Compound, Space group, Case, Theory, Remark, Result, measured
C2SiTa(10-10) slab, "P6_3mc, #186", 11.1-Å-thick slab, GGA-PBE, doubtful: it includes the strain energy of another functional's geometry, surface energy 1.66 J/m2, -
rhombohedral antimony(11-20) slab, "R-3m, #166", 19.5-Å-thick slab, GGA-PBE, -, work function 4.43 eV, "Sb (R-3m): work function = 4.56 eV (mean of literature values, surface cleanliness less certain)"